Task: estimate the rev-vdW-DF2 result for NbTi7C4 (space group R3m) (remark: doubtful: it includes the strain energy of another functional's geometry).
Answer: formation energy -0.7 eV per atom

Q: What does LDA give for MoSbI (space group P-6m2) (remark: doubtful: it includes the strain energy of another functional's geometry)?
A: The formation energy is 0.1 eV per atom.

Task: estimate the PBE result for Au3In2Sn (space group C2/m) (remark: doubtful: it includes the strain energy of another functional's geometry).
Answer: formation energy 0.0 eV per atom

Task: estimate the PBE result for Sn2NiCo (space group Pnnm).
Answer: formation energy -0.1 eV per atom

Task: estimate the PBE result for VTaO5 (space group I4mm).
Answer: formation energy -2.4 eV per atom

Q: What does PBE give for ZrSiC2 (space group P3m1) (remark: doubtful: it includes the strain energy of another functional's geometry)?
A: The formation energy is -0.1 eV per atom.

Q: What does PBEsol give for NbHfPb2O6 (space group P4/mmm)?
A: The formation energy is -2.3 eV per atom.

Q: What does PBE give for AgK4Cl5 (space group Immm)?
A: The formation energy is -1.7 eV per atom.